{"compound": "bixbyite In2O3", "space_group": "Ia-3", "system": "Ag on In's site, charge +1, spin 1/2, on the In site with 6 O at a mean 2.18 Å, about Ci symmetry, nucleus: In with 6 O at 2.13 to 2.22 Å, 3.87 Å from the atom with the most spin, mean of 2 alike", "method": "hybrid DFT (HSE06)", "remark": "the isotropic part lacks core polarization", "smallest-magnitude principal value of the ¹¹⁵In hyperfine tensor [MHz]": -52.5, "¹¹⁵In A-tensor principal component (middle in magnitude) [MHz]": -58.6, "largest-magnitude principal value of the ¹¹⁵In hyperfine tensor [MHz]": -59.2}